PBE predicts that a (11-20)-oriented GaScN2 surface in P3m1 (slab thickness = 5.1 Å) has a mean distance to the nearest neighbour of 1.956 Å, a distance between the film's outermost nuclei of 3.544 Å and a shortest distance between two atoms of 1.872 Å.